Calculations on the reaction O-Si(SiCl3)Cl2* + NH3 → O-SiCl2(NH2)* + SiHCl3 (co-reactant's ligand exchange; following O-H* + Si2Cl6 → O-Si(SiCl3)Cl2* + HCl; the grafted Si is bonded to one O of the surface; SiCl3 = trichlorosilyl) on (101)-oriented alpha-cristobalite SiO2 with a silanol number of 4.9 OH/nm2 (all single silanols) (simulation box cross-sectional area: 1.63 nm2) with HSE06-D3(BJ)//r2SCAN+rVV10 yield an E_LUMO of the reacted slab vs. vacuum (any gas-phase product removed) of -1.49 eV.

With HSE06-D3(BJ)//r2SCAN+rVV10, we obtain for the reaction Si-H* + GaEt3 → Si-Et* + GaHEt2 (ligand's swap with surface hydrogen) on Si(100)-(2×1), with one H on each dimer atom (1.18 nm² cell) (remark: its k-points omit Γ, so the gap may be too wide) an E_LUMO of the reacted slab vs. vacuum (any gas-phase product removed) of -3.18 eV.